First-principles data

Crystal  Symmetry  Case  Method  Net moment [μB per atom]
FeCo₅  P3̄m1  -  r2SCAN meta-GGA  2.0
WRh₃Al₂  -  (101)-oriented film, ~11 Å slab cut parallel to {301} of the tetragonal parent structure, with Co occupying the outermost Al sites  HSE06 hybrid DFT  0.2